DFT results

r2SCAN+rVV10 predicts that orthorhombic K2Cu5Te5 (No. 63) has a nearest neighbours (Cu–Te) of 2.54 Å and a nearest neighbours (K–Te) of 3.55 Å.

DFT (r2SCAN) gives tetragonal Y2Rh5Ga2Sb (No. 127) a states at Fermi level with spin-orbit coupling of 0.28 per eV per atom.

DFT (r2SCAN) gives KAsO3 (P212121) a gap slope with pressure of 37.7 meV/GPa, a calculated gap slope with log volume of -0.84 eV, a calculated least direct gap slope with log volume of -1.07 eV and a hydrostatic bulk modulus of 22.2 GPa.

DFT (r2SCAN) predicts that monoclinic Cs2Au2Tl (No. 15) has a mean interband ε2 from 800 to 2500 nm of 13.

DFT (r2SCAN) predicts that hexagonal La3IrPt2Ga3 (No. 189) has an electrons per atom (filled shells, Pt 5d) of 8.9, a band centre from the Fermi level (filled shells, Pt 5d) of -3.47 eV, an electrons per atom (filled shells, Ga 4s) of 1.2, a band centre from the Fermi level (filled shells, Ga 4s) of -6.27 eV, an electrons per atom (filled shells, Ga 4p) of 2.1 and a band centre from the Fermi level (filled shells, Ga 4p) of -2.77 eV.

GW (G0W0@r2SCAN) gives BaMo(PO4)2 (P-1) a calculated least direct gap of 2.39 eV, a calculated band gap with spin-orbit coupling of 2.29 eV, a quasiparticle weight at valence top of 0.74 and a quasiparticle weight at conduction bottom of 0.73.

r2SCAN + spin-orbit coupling predicts that rhombohedral SrMn2(PO4)2 (No. 148) has a magnetic anisotropy constant of 0.18 MJ/m³ and a magnetic anisotropy energy of 0.087 meV per magnetic atom.

r2SCAN+U predicts that cubic Li4PbCu3F12 (No. 204) has a volume of 10 Å³/atom.